zb-Zn$_{0.67}$Mg$_{0.33}$O:Al with Al on 12.5% of cation sites and compensating cation vacancies on 6.25%, zero pressure, one Zn$_{23}$Mg$_{16}$Al$_6$O$_{48}$ SQS by r²SCAN+rVV10 -> mean Bader charge on Zn atoms 1.27 e, mean Bader charge on Mg atoms 1.73 e, mean Bader charge on Al atoms 2.56 e, mean Bader charge on O atoms -1.51 e
ZnO, layered hexagonal, buckling suppressed by constraint, cation-site dopants Li (16.7%) and Y (16.7%), zero pressure, one Zn$_{32}$Li$_8$Y$_8$O$_{48}$ SQS by r²SCAN+rVV10 -> mean Bader charge on Zn atoms 1.29 e, mean Bader charge on Li atoms 0.90 e, mean Bader charge on Y atoms 2.15 e, mean Bader charge on O atoms -1.37 e
wurtzite Al$_{0.67}$Sc$_{0.33}$N alloyed with Zn and Si at 2.08% and 2.08% of the cation sites, respectively, zero pressure, one Al$_{30}$Sc$_{16}$SiZnN$_{48}$ SQS by r²SCAN+rVV10 -> mean Bader charge on Zn atoms 1.06 e
zb-ZnO:Ga with Ga on 8.33% of cation sites and compensating cation vacancies on 4.17%, zero pressure, one Zn$_{42}$Ga$_4$O$_{48}$ SQS by r²SCAN+rVV10 -> mean Bader charge on Zn atoms 1.28 e, mean Bader charge on Ga atoms 1.91 e, mean Bader charge on O atoms -1.28 e